Calculated properties

At the harmonic transition-state theory on optB88-vdW//rev-vdW-DF2 level, the dmap (1-dimethylamino-2-propoxide) elimination step Al(dmap)I2* → AlI2* + dmap* on Al-terminated NiAl(100) (dmap: 1-dimethylamino-2-propoxide) (remark: the same calculation in rev-vdW-DF2 missed its lab check on barriers; close to its periodic image, so may depend on the cell's size) shows a log10 of the forward rate constant in s⁻¹ at 200 °C of 6.0, a log10 of the forward rate constant in s⁻¹ at 300 °C of 7.3, a log10 of the forward rate constant in s⁻¹ at 400 °C of 8.2 and a log10 of the reaction probability per gas-surface collision at 300 °C of 0.0.